We ran ωB97X-D3(BJ) on the gas-phase reaction HfCpCl3 + cyclo[OSiH2OSiH2OSiH2OSiH2] → Hf(OSiH2OSiH2OSiH2OSiH2(cyclo[CHCHCHCHCH]))Cl3 (second reactant: a molecular model of a siloxane ring of four Si; surface modeled: silica) (remark: another of the model's groups binds in the highest saddle, which may lie too low) and found that its molar activation entropy from infinitely separated reactants along the singlet reaction path at 1 bar and 298 K is -238.5 J/(mol K) and its ZPE contribution to ΔH‡ relative to the separated reactants on the singlet surface is 3.1 kJ/mol.
We ran PBEsol on vanadium on a lattice site in Nb (niobium) (Im-3m) (remark: it's magnetic in only some functionals) and found that its m_loc(V defect), sign relative to the total moment of the cell is 0.00 Bohr magnetons.
We ran rev-vdW-DF2 on AlMe2Cl adsorbed on TiN(111), with a full layer of O in the places of the next N, and H on one O in three (coverage 1.08 per nm², intact) (remark: not checked against measurements; an idealized termination; counts from the monomer, though the vapour can be largely dimers) and found that its ΔE_ads (negative means binding) is -1.74 eV.
When a parallel bilayer of InSe in AbbA BccB stacking (at +2% biaxial strain, sites lettered from the bottom, anions in capitals) is calculated with rev-vdW-DF2 (remark: not checked against measurements), the potential step ΔV (upper minus lower vacuum) is 3.5 mV, the ω_shear (rigid layers) is 13.6 cm-1, the interlayer breathing mode frequency in the rigid-layer approximation is 23.3 cm-1 and the V_top − V_bottom (mean electrostatic potential at each layer's atoms) is 1.9 mV.
When atomic nitrogen adsorbed on the (111) surface of Cu (copper) (Fm-3m) (unreconstructed, with the A step (close-packed, with a square microfacet), on the vicinal (557) surface with terraces 12.4 Å wide, one N per 7.6 Å of step, with N at the step, in an hcp hollow, bonded to 2 Cu of the terrace and 1 Cu of the step's foot) is calculated with PBEsol (remark: not checked against measurements; on a coarse k-mesh; may be a saddle), the energy relative to the most stable step site is 0.77 eV.
When an ordered alloy with germanium at a site fraction x = 1/32 on the silicon sublattice of Si (silicon) (Fd-3m) (neutral Si31Ge cell of symmetry I-43m, in shear on (111) along [11-2], other stresses relaxed) is calculated with r2SCAN (remark: on a coarse k-mesh that may miss the band edges), the band gap at the r2SCAN peak stress (highest occupied to lowest unoccupied level, zero if the solute adds carriers) is 0.00 eV.
We ran RPBE on r²SCAN+rVV10 geometries on a polar tetragonal (P4mm) BaTiO3(001) slab between the (001) faces of two short-circuited platinum electrodes (17 cation planes thick, ending in BaO, at -1% biaxial strain, fcc Pt strained to fit the film, abrupt single-domain model) (remark: the same calculation in r2SCAN+rVV10 missed its lab check; includes any change in the interface's bonding) and found that its change in electron Schottky barrier height on polarization reversal (P away from minus toward the electrode) is -0.41 eV.
When the gas-phase reaction GaH(NMe2)2 → Ga(NMe2)2 + H is calculated with a collision-limit estimate on ωB97M-V//PBE0-D3(BJ) (remark: not checked against measurements), the maximum possible log10 k∞ at 200 °C, k∞ in s⁻¹ is -21.3, the maximum possible log10 k∞ at 300 °C, k∞ in s⁻¹ is -14.6 and the maximum possible log10 k∞ at 400 °C, k∞ in s⁻¹ is -10.0.
We ran ωB97M-V//ωB97X-D3(BJ) on the gas-phase dissociation SiH(CF3) → Si(CF3) + H (remark: not checked against measurements) and found that its 0 K bond dissociation energy is 3.30 eV.
We ran r²SCAN (VASP) on interstitial F at the intrinsic stacking fault on (111) in Ag (Fm-3m) (relative to its lowest site in the bulk) (remark: not checked against measurements) and found that its segregation energy at a site with 6 silver neighbours, 0.0 Å from the fault centre is -0.138 eV, its segregation energy at a site with 6 silver neighbours, 2.3 Å from the fault centre is -0.076 eV, its segregation energy at a site with 4 silver neighbours, 2.9 Å from the fault centre is 0.180 eV, its segregation energy at a site with 6 silver neighbours, 4.7 Å from the fault centre is -0.005 eV and its segregation energy at a site with 4 silver neighbours, 12.4 Å from the fault centre is 0.196 eV.
We ran rev-vdW-DF2//r²SCAN+rVV10 on the reaction Ru(acac)2(CO)2 → C12H13O6Ru* + H* (by C-H scission; Ru(acac)2(CO)2 = bis(acetylacetonato)dicarbonylruthenium) on bare Ru(0001) (1.57 nm² cell) (remark: not checked against measurements) and found that its reaction energy to the adsorbed products relative to the separated reactants (annealed surface) is -3.51 eV.
When an O atom (bonded to 1 Ga and 2 Zn; to 1 Ga and 3 Zn without the defect; 3.59 Å from the defect) at interstitial H (charge -1; as H on metal; nearest metals Zn at 1.6 Å, Zn at 1.7 Å, In at 2.3 Å, Ga at 3.3 Å and Zn at 3.5 Å) in amorphous InGaZnO4 of low density (5.53 g/cm³) is calculated with LAK on r²SCAN geometries (remark: such values missed their lab check; a learned potential made the glass; usually not the lowest form at this charge), the electric quadrupole coupling constant C_Q of the O-17 nucleus is 3.41 MHz.
We ran ωB97X-D3(BJ) on gaseous PbBr2 (name: lead dibromide) and found that its Hirshfeld charge of the lead atom is 0.52 e and its partial charge per Br atom (Hirshfeld) is -0.26 e.
When monoclinic ZrO2 (P21/c) alloyed with La and Nb at 6.25% and 6.25% of the metal sites, respectively (stress-free, one quasi-random Zr28La2Nb2O64 cell) is calculated with HSE06 on r²SCAN+rVV10 geometries (remark: not checked against measurements), the calculated bandgap (counting any defect levels) is 4.6 eV.
When one impact of a neutral 56 eV Ar atom on graphite cut parallel to the (0001) plane (incident along the normal, on a line that passes 0.70 Å from C at the top and 0.72 Å from C at the top, slab at 0 K, at the moment of the greatest force on the projectile) is calculated with RPBE on r²SCAN geometries (remark: not checked against measurements; one trajectory, not a mean), the potential energy V (zero for the slab at rest with the projectile far away) is 24.96 eV.
We ran scalar-relativistic Hartree-Fock on a free pair of neutral helium and cadmium atoms (lowest electronic state found, relative to the separate atoms) (remark: not checked against measurements) and found that its pair potential V(r) at r = 2.2 Å is 0.641 eV, its pair potential V(r) at r = 2.4 Å is 0.405 eV, its pair potential V(r) at r = 2.6 Å is 0.255 eV, its pair potential V(r) at r = 2.8 Å is 0.160 eV, its pair potential V(r) at r = 3 Å is 0.099 eV and its pair potential V(r) at r = 3.25 Å is 0.054 eV.
We ran r2SCAN on antipolar orthorhombic (Pbca) ZrO2 with Ce on 3.12% of the cation sites (stress-free, one quasi-random Zr31CeO64 cell) and found that its shortest lattice parameter of the pseudocubic cell is 5.060 Å, its second-longest pseudocubic lattice parameter is 5.111 Å and its largest pseudocubic lattice parameter is 5.278 Å.
When the reaction Sc(cyclo[CCHCHCHCH])CpCl* → ScCpCl* + cyclo[CCHCHCHCH]* on Al/Sc-terminated Al3Sc(111) is calculated with optB88-vdW//rev-vdW-DF2 (remark: this method puts whole depositions too far uphill), the reaction energy E_rxn, non-interacting separate adsorbates is 0.24 eV.
When gaseous Y(triaz)3 (triaz: 1,3-diisopropyltriazenido) is calculated with PBE0-D3(BJ), the distance from the central Y to the ligand N atom is 2.353 Å, the intrinsic atomic orbital (IAO) charge of the central Y atom is 1.23 e and the net Bader charge on the Y center is 2.24 e.
When Ti(NMe2)4 adsorbed on bare monoclinic ZrO2(-111) (coverage 0.75 per nm², intact) is calculated with r²SCAN+rVV10, the adsorbate net charge from Bader analysis is 0.07 e and the adsorption-induced vacuum level shift is -0.72 eV.
When β-lithium aluminide (Fd-3m) is calculated with PBEsol + Boltzmann transport (remark: the same calculation in r2SCAN missed its lab check), the λ_mfp at 295 K, from ρλ/ρ_e-ph is 9.12 nm and the current-weighted average mean free path of electrons at 295 K is 11.7 nm.
When the gas-phase dissociation InMe(NEtMe) → In(NEtMe) + CH3 is calculated with PBE0-D3(BJ)//ωB97X-D3(BJ) (remark: not checked against measurements), the 0 K bond dissociation energy is 0.80 eV.
We ran r²SCAN+rVV10 on layered hexagonal phase of Ga0.75Sc0.25N with a lutetium cation fraction of 16.7%, constrained to stay flat (stress-free, one quasi-random Ga28Sc12Lu8N48 cell) (remark: not checked against measurements) and found that its lattice parameter a is 3.512 Å and its c-axis lattice constant is 4.598 Å.
When the second intermediate in the aqueous cleavage of the Ge-O bond of GeCl2(OH)-OGeH3 (a cluster model of GeO2) by HF with H3O⁺ (3 further explicit waters, etchant at 1 mol/L, its parts already together, associative path; at this point: adduct) is calculated with B3LYP-D4/C-PCM, the r(Ge–O_leaving) is 1.966 Å, the new-bond length d(Ge–F) is 1.844 Å and the angle of the new bond relative to the bond to the leaving group is 177 deg.